DFT results

Calculations on rhombohedral LaFCl2 (R3m) (+1.5% uniaxial strain parallel to [1-100]) with DFT-LDA (remark: doubtful: the result may owe much to the strain of another method's geometry) yield a harmonic mean of the directional hole effective masses of 1.258 mₑ.
Calculations on cubic BaSiCl6 (Fm-3m) with r2SCAN meta-GGA (remark: doubtful) yield a harmonic mean of the directional hole effective masses of 3.026 mₑ.